Calculated properties

When a Cr-for-Mn substitution in triclinic H4MnPO5F (space group P-1, No. 2) (1 of 4 replaced) is calculated with rVV10, the theoretical HOMO-LUMO energy gap ΔE_HL is 0.888 eV.